Calculated properties

amorphous indium gallium zinc oxide with an atomic ratio of In:Ga:Zn = 1:3:2, In atom (bonded to 4 O and 1 H; to 5 O without the defect; 1.99 Å from the defect) at an O vacancy holding two H (charge +2; as one H on metal and a hydroxyl; the missing O was bonded to 2 In, 1 Ga and 1 Zn; nearest metals Ga at 1.7 Å, In at 2.2 Å, Zn at 2.6 Å, In at 2.7 Å and Ga at 3.7 Å); r²SCAN (remark: such values missed their lab check, which had only other elements; a learned potential made the glass); C_Q(¹¹⁵In) -303 MHz; ηQ 0.02
low-density amorphous InGaZnO4 (5.53 g/cm³), In atom (bonded to 5 O; 2.52 Å from the defect) at an O vacancy holding one H (charge +1; as H on metal; the missing O was bonded to 1 In and 2 Zn; nearest metals Zn at 1.5 Å, Zn at 1.6 Å, In at 2.5 Å, Ga at 2.9 Å and Zn at 3.4 Å); HSE06 on r2SCAN geometries (remark: such values missed their lab check, which had only other elements; a learned potential made the glass); C_Q(¹¹⁵In) 156 MHz
amorphous In-Ga oxide (In:Ga = 3:1), In atom (neighbours O at 2.15, 2.17, 2.17, 2.19, 2.19 and 2.23 Å; nearest metal In at 3.19 Å; 2.63 Å from the defect) at interstitial H (charge +1; as a hydroxyl; nearest metals In at 2.6 Å, In at 2.6 Å, Ga at 2.8 Å, In at 2.8 Å and In at 3.2 Å); LAK on r2SCAN geometries (remark: such values missed their lab check, which had only other elements; a learned potential made the glass; includes a lasting rearrangement of the glass); C_Q(¹¹⁵In) 145 MHz; ηQ 0.47
amorphous indium gallium zinc oxide with an atomic ratio of In:Ga:Zn = 3:1:2, In atom (bonded to 4 O; to 5 O without the defect; 3.44 Å from the defect) at interstitial H (charge +1; as a hydroxyl; nearest metals Zn at 2.2 Å, Ga at 2.5 Å, Ga at 2.8 Å, Zn at 2.8 Å and In at 3.0 Å); r²SCAN (remark: such values missed their lab check, which had only other elements; a learned potential made the glass); C_Q(¹¹⁵In) 106 MHz; ηQ 0.10
amorphous indium gallium zinc oxide with an atomic ratio of In:Ga:Zn = 1:2:1, In atom (bonded to 5 O; 3.50 Å from the defect) at an O vacancy holding one H (charge -1; as H on metal; the missing O was bonded to 3 In and 1 Ga; nearest metals Ga at 2.3 Å, In at 2.3 Å, In at 2.4 Å, In at 2.5 Å and Zn at 3.1 Å); r²SCAN (remark: such values missed their lab check, which had only other elements; a learned potential made the glass; it may ionize in a larger cell; metals trap two of the electrons, and in HSE06 such forms are almost never as stable as charge +1; includes a lasting rearrangement of the glass; the sign means little, as η is near 1); C_Q(¹¹⁵In) 168 MHz; ηQ 0.94
amorphous indium gallium zinc oxide with an atomic ratio of In:Ga:Zn = 2:1:1, In atom (bonded to 5 O at 2.08 to 2.33 Å), defect-free, quenched sample 5; r²SCAN (remark: such values missed their lab check, which had only other elements; a learned potential made the glass; the sign means little, as η is near 1); C_Q(¹¹⁵In) -141 MHz; ηQ 0.96
amorphous In-Ga-Zn oxide (In:Ga:Zn = 1:1:4), In atom (bonded to 6 O; 3.96 Å from the defect) at an O vacancy (charge +2; the missing O was bonded to 1 In, 1 Ga and 1 Zn; nearest metals In at 2.2 Å, Zn at 2.3 Å, Ga at 2.8 Å, Zn at 3.1 Å and Zn at 3.4 Å); HSE06 on r2SCAN geometries (remark: such values missed their lab check, which had only other elements; a learned potential made the glass); C_Q(¹¹⁵In) 159 MHz
amorphous In-Zn oxide (In:Zn = 5:1), In atom (bonded to 5 O; 3.94 Å from the defect) at interstitial H (charge -1; as a hydroxyl; nearest metals In at 2.6 Å, In at 2.7 Å, In at 2.8 Å, In at 2.9 Å and In at 2.9 Å); HSE06 on r2SCAN geometries (remark: such values missed their lab check, which had only other elements; a learned potential made the glass; it may ionize in a larger cell; metals trap two of the electrons, and in HSE06 such forms are almost never as stable as charge +1; includes a lasting rearrangement of the glass); C_Q(¹¹⁵In) 102 MHz
a-In-Zn-O (cation ratio In:Zn = 1:2), In atom (bonded to 5 O at 2.06 to 2.30 Å), defect-free, quenched sample 2; HSE06 on r2SCAN geometries (remark: such values missed their lab check, which had only other elements; a learned potential made the glass); C_Q(¹¹⁵In) -172 MHz
a-In-Ga-O (cation ratio In:Ga = 1:1), In atom (bonded to 6 O at 2.10 to 2.37 Å), defect-free, quenched sample 3; HSE06 on r2SCAN geometries (remark: such values missed their lab check, which had only other elements; a learned potential made the glass); C_Q(¹¹⁵In) 199 MHz
amorphous In-Zn oxide (In:Zn = 1:3), In atom (with a share of the trapped electrons; neighbours O at 2.10, 2.17, 2.19 and 2.23 Å; nearest metal In at 2.88 Å; 3.65 Å from the defect) at interstitial H (charge -1; as a hydroxyl; nearest metals Zn at 2.3 Å, Zn at 2.3 Å, Zn at 2.4 Å, Zn at 2.5 Å and Zn at 2.7 Å); r²SCAN (remark: such values missed their lab check, which had only other elements; a learned potential made the glass; it may ionize in a larger cell; metals trap two of the electrons, and in HSE06 such forms are almost never as stable as charge +1; includes a lasting rearrangement of the glass); C_Q(¹¹⁵In) 159 MHz; ηQ 0.68
a-In-Ga-O (cation ratio In:Ga = 2:1), In atom (neighbours O at 2.11, 2.20, 2.22, 2.22 and 2.32 Å; H at 1.94 Å; nearest metal Ga at 3.06 Å; 1.94 Å from the defect) at an O vacancy holding one H (charge +1; as H on metal; the missing O was bonded to 3 In and 1 Ga; nearest metals In at 2.1 Å, Ga at 2.1 Å, In at 2.4 Å, In at 2.6 Å and In at 3.3 Å); LAK on r2SCAN geometries (remark: such values missed their lab check, which had only other elements; a learned potential made the glass; the sign means little, as η is near 1); C_Q(¹¹⁵In) -110 MHz; ηQ 0.90
a-In-Zn-O (cation ratio In:Zn = 1:5), In atom (bonded to 4 O and 1 H; to 5 O without the defect; 1.94 Å from the defect) at an O vacancy holding two H (charge 0; as two H on metals; the missing O was bonded to 1 In and 3 Zn; nearest metals Zn at 2.0 Å, Zn at 2.1 Å, In at 2.4 Å, Zn at 2.6 Å and Zn at 2.6 Å); r²SCAN (remark: such values missed their lab check, which had only other elements; a learned potential made the glass); C_Q(¹¹⁵In) 174 MHz; ηQ 0.77
amorphous In2O3, In atom (bonded to 5 O at 2.05 to 2.34 Å), defect-free, quenched sample 2; r2SCAN with semicore states (remark: such values missed their lab check, which had only other elements; a learned potential made the glass); C_Q(¹¹⁵In) -301 MHz
amorphous In-Zn oxide (In:Zn = 2:1), In atom (bonded to 5 O; 2.58 Å from the defect) at an O vacancy (charge +2; the missing O was bonded to 4 In; nearest metals In at 2.0 Å, In at 2.1 Å, In at 2.3 Å, In at 2.6 Å and In at 3.4 Å); HSE06 on r2SCAN geometries (remark: such values missed their lab check, which had only other elements; a learned potential made the glass; the sign means little, as η is near 1); C_Q(¹¹⁵In) -172 MHz
amorphous indium gallium zinc oxide with an atomic ratio of In:Ga:Zn = 3:1:1, In atom (bonded to 5 O; 3.76 Å from the defect) at interstitial H (charge -1; as H on metal; nearest metals In at 1.8 Å, Ga at 1.8 Å, In at 3.1 Å, Ga at 3.1 Å and In at 3.4 Å); LAK on r2SCAN geometries (remark: such values missed their lab check, which had only other elements; a learned potential made the glass; usually not the lowest form at this charge); C_Q(¹¹⁵In) 179 MHz